{"compound": "ZrCuSiAs-type LaZnAsO", "space_group": "P4/nmm", "system": "La vacancy", "method": "r²SCAN with HSE06 band edges", "acceptor level (0/-) above Ev [eV]": 0.01, "acceptor level (0/-) below Ec [eV]": 1.29, "double acceptor level (-/2-) above Ev [eV]": 0.06, "double acceptor level (-/2-) below Ec [eV]": 1.25, "triple acceptor level (2-/3-) above Ev [eV]": 0.14, "triple acceptor level (2-/3-) below Ec [eV]": 1.17}
{"compound": "triclinic Ge4Se3S", "space_group": "P-1", "system": "N substituting for Se, 2i Wyckoff site with reduced coordinates (0.3, 0.81, 0.85)", "method": "HSE", "remark": "further charges may be stable", "acceptor level (0/-) above Ev [eV]": 0.11, "acceptor level (0/-) below Ec [eV]": 1.35}
{"compound": "tetragonal AgCu2NbSe4 (silver copper niobium selenide)", "space_group": "P-42m", "system": "Se interstitial", "method": "r²SCAN+rVV10 with HSE06 band edges", "donor level (+/0) above Ev [eV]": 0.37, "donor level (+/0) below Ec [eV]": 1.65, "acceptor level (0/-) above Ev [eV]": 1.96, "acceptor level (0/-) below Ec [eV]": 0.06}
{"compound": "orthorhombic Sr3TeS2", "space_group": "Immm", "system": "Te-site vacancy", "method": "r²SCAN+rVV10 with HSE06 band edges", "remark": "further charges may be stable", "double donor level (2+/+) above Ev [eV]": 0.99, "double donor level (2+/+) below Ec [eV]": 1.66, "donor level (+/0) above Ev [eV]": 2.17, "donor level (+/0) below Ec [eV]": 0.47}
{"compound": "kiddcreekite Cu6SnWS8", "system": "Sb substituting for Sn", "method": "r²SCAN with HSE06 band edges", "donor level (+/0) above Ev [eV]": 0.98, "donor level (+/0) below Ec [eV]": 0.62, "acceptor level (0/-) above Ev [eV]": 1.42, "acceptor level (0/-) below Ec [eV]": 0.19}
{"compound": "cubic Ca6HfO8 (calcium hafnium oxide)", "space_group": "Fm-3m", "system": "O interstitial", "method": "r²SCAN with HSE06 band edges", "donor level (+/0) above Ev [eV]": 1.01, "donor level (+/0) below Ec [eV]": 4.83, "acceptor level (0/-) above Ev [eV]": 3.25, "acceptor level (0/-) below Ec [eV]": 2.60, "double acceptor level (-/2-) above Ev [eV]": 4.08, "double acceptor level (-/2-) below Ec [eV]": 1.77}
{"compound": "dolomite CaMg(CO3)2", "space_group": "R-3", "system": "Li substituting for Mg", "method": "r²SCAN with HSE06 band edges", "remark": "further charges may be stable", "acceptor level (0/-) above Ev [eV]": 1.88, "acceptor level (0/-) below Ec [eV]": 5.33}
{"compound": "tetragonal MgBeSn2P4 (magnesium beryllium tin phosphide)", "space_group": "I-4", "system": "Li substituting for Mg", "method": "r²SCAN with HSE06 band edges", "acceptor level (0/-) above Ev [eV]": 0.05, "acceptor level (0/-) below Ec [eV]": 1.82}
{"compound": "tetragonal scheelite BiVO4", "space_group": "I41/a", "system": "interstitial H", "method": "DD-RSH-CAM", "donor level (+/0) above Ev [eV]": 1.67, "donor level (+/0) below Ec [eV]": 2.24}
{"compound": "NdSF", "space_group": "P4/nmm", "system": "Br on S's site", "method": "r²SCAN with HSE06 band edges", "remark": "further charges may be stable; 4f levels left out", "donor level (+/0) above Ev [eV]": 2.13, "donor level (+/0) below Ec [eV]": 0.02}
{"compound": "monoclinic Ca2Sb2S5", "space_group": "P2_1/c", "system": "Sb interstitial", "method": "r²SCAN+rVV10 with HSE06 band edges", "remark": "further charges may be stable", "acceptor level (0/-) above Ev [eV]": 1.69, "acceptor level (0/-) below Ec [eV]": 0.45}
{"compound": "antipolar orthorhombic ZrO2", "system": "Sc substituting for Zr", "method": "HSE", "transition level (+/-) above Ev [eV]": 1.14, "transition level (+/-) below Ec [eV]": 4.24}
{"compound": "21R-SiC", "system": "N substituting for C, position 3a, x/a = 0, y/b = 0, z/c = 0.13", "method": "HSE", "donor level (+/0) above Ev [eV]": 2.67, "donor level (+/0) below Ec [eV]": 0.07, "measured": "SiC (21R, R3m): defect level below the conduction band 0.04 eV (single crystal, for N, donor, thermal ionization energy at nitrogen concentration about 3e18 cm-3)"}
{"compound": "h-BN", "system": "B-on-N antisite defect complexed with a N-site vacancy", "method": "PBE0", "remark": "B_N–v_N(-2) has rearranged away from the named sites; B_N–v_N(-3) has rearranged away from the named sites; B_N–v_N(-3) may not be converged; at or just beyond a band edge in HSE06", "triple acceptor level (2-/3-) above Ev [eV]": 6.03, "triple acceptor level (2-/3-) below Ec [eV]": 0.27}
{"compound": "AlN (aluminum nitride)", "system": "O substituting for N complexed with Ti substituting for Al", "method": "HSE", "remark": "at or just beyond a band edge in HSE06", "double acceptor level (-/2-) above Ev [eV]": 5.62, "double acceptor level (-/2-) below Ec [eV]": -0.02}
{"compound": "tetragonal MgHgCd2Se4 (magnesium mercury cadmium selenide)", "space_group": "I-42m", "system": "Hg-on-Cd antisite defect", "method": "DD-RSH-CAM", "transition level (2+/0) above Ev [eV]": 0.09, "transition level (2+/0) below Ec [eV]": 2.01}
{"compound": "monoclinic PbTiO3 (lead titanium oxide)", "space_group": "C2/c", "system": "Pb interstitial", "method": "HSE", "donor level (+/0) above Ev [eV]": 2.83, "donor level (+/0) below Ec [eV]": 1.03, "transition level (0/2-) above Ev [eV]": 3.20, "transition level (0/2-) below Ec [eV]": 0.66}
{"compound": "tetragonal SnGeO4", "space_group": "I4_1md", "system": "Sb substituting for Ge", "method": "HSE", "donor level (+/0) above Ev [eV]": 3.04, "donor level (+/0) below Ec [eV]": 0.01}
{"compound": "orpiment (As2S3)", "system": "Cl substituting for S, at (0.06, 0.71, 0.12) on a 4e lattice site", "method": "r²SCAN+rVV10 with HSE06 band edges", "donor level (+/0) above Ev [eV]": 1.44, "donor level (+/0) below Ec [eV]": 1.28, "acceptor level (0/-) above Ev [eV]": 2.16, "acceptor level (0/-) below Ec [eV]": 0.56}
{"compound": "MgO (magnesium oxide)", "system": "N substituting for O", "method": "PBE0", "remark": "N_O(+4) may not be converged", "transition level (4+/3+) above Ev [eV]": 0.58}
{"compound": "monoclinic GeIrSe", "space_group": "P2_1", "system": "H interstitial", "method": "r²SCAN with HSE06 band edges", "remark": "further charges may be stable", "donor level (+/0) above Ev [eV]": 1.19, "donor level (+/0) below Ec [eV]": 0.17}
{"compound": "MgCdZn2Te4", "space_group": "I-42m", "system": "N on Te's site", "method": "r²SCAN+rVV10 with HSE06 band edges", "acceptor level (0/-) above Ev [eV]": 0.07, "acceptor level (0/-) below Ec [eV]": 2.17}
{"compound": "GaAl2Sb3", "space_group": "Cc", "system": "interstitial Al", "method": "r²SCAN+rVV10 with HSE06 band edges", "remark": "further charges may be stable", "donor level (+/0) above Ev [eV]": 1.57, "donor level (+/0) below Ec [eV]": 0.02}
{"compound": "orthorhombic SnGe3O8", "space_group": "Immm", "system": "Ge interstitial", "method": "r²SCAN with HSE06 band edges", "remark": "further charges may be stable", "transition level (4+/2+) above Ev [eV]": 2.19, "transition level (4+/2+) below Ec [eV]": 1.09, "double donor level (2+/+) above Ev [eV]": 3.21, "double donor level (2+/+) below Ec [eV]": 0.07, "donor level (+/0) above Ev [eV]": 3.26, "donor level (+/0) below Ec [eV]": 0.02}
{"compound": "monoclinic Ti2RhIrAs2 (titanium rhodium iridium arsenide)", "space_group": "Pm", "system": "Sn substituting for As, Wyck. 1b, frac. coords. 0.62 0.5 0.38", "method": "r²SCAN with HSE06 band edges", "acceptor level (0/-) above Ev [eV]": 0.02, "acceptor level (0/-) below Ec [eV]": 1.71}
{"compound": "orthorhombic PNF2", "space_group": "Cmc2_1", "system": "F-on-N antisite defect", "method": "DD-RSH-CAM", "double donor level (2+/+) above Ev [eV]": 0.83, "double donor level (2+/+) below Ec [eV]": 9.81, "donor level (+/0) above Ev [eV]": 3.37, "donor level (+/0) below Ec [eV]": 7.27}
{"compound": "rhombohedral ZnPdF6 (zinc palladium fluoride)", "space_group": "R-3", "system": "Pd-site vacancy", "method": "r²SCAN with HSE06 band edges", "remark": "further charges may be stable", "acceptor level (0/-) above Ev [eV]": 1.94, "acceptor level (0/-) below Ec [eV]": 1.93, "transition level (-/3-) above Ev [eV]": 3.62, "transition level (-/3-) below Ec [eV]": 0.24}
{"compound": "rhombohedral Au3SbS3", "space_group": "R3c", "system": "S-site vacancy", "method": "HSE", "remark": "further charges may be stable", "transition level (2+/0) above Ev [eV]": 0.39, "transition level (2+/0) below Ec [eV]": 1.62, "transition level (0/2-) above Ev [eV]": 1.61, "transition level (0/2-) below Ec [eV]": 0.40}
{"compound": "stannite Cu2CdGeSe4", "space_group": "I-42m", "system": "Tm on Cd's site", "method": "r²SCAN with HSE06 band edges", "remark": "4f levels left out", "donor level (+/0) above Ev [eV]": 0.84, "donor level (+/0) below Ec [eV]": 0.01}
{"compound": "monoclinic Ca4LaO(BO3)3", "space_group": "Cm", "system": "Li substituting for Ca, Wyck. 4b, frac. coords. 0.13 0.32 0.34", "method": "DD-RSH-CAM", "remark": "further charges may be stable", "acceptor level (0/-) above Ev [eV]": 2.19, "acceptor level (0/-) below Ec [eV]": 5.86}
{"compound": "Ti2SnO6", "space_group": "P-31m", "system": "interstitial O", "method": "HSE", "triple donor level (3+/2+) above Ev [eV]": 0.36, "triple donor level (3+/2+) below Ec [eV]": 3.11, "transition level (2+/0) above Ev [eV]": 1.45, "transition level (2+/0) below Ec [eV]": 2.03, "transition level (0/2-) above Ev [eV]": 2.80, "transition level (0/2-) below Ec [eV]": 0.68}
{"compound": "gamma-Ge3N4", "space_group": "Fd-3m", "system": "O substituting for N", "method": "r²SCAN with HSE06 band edges", "remark": "further charges may be stable", "transition level (+/-) above Ev [eV]": 3.40, "transition level (+/-) below Ec [eV]": 0.04}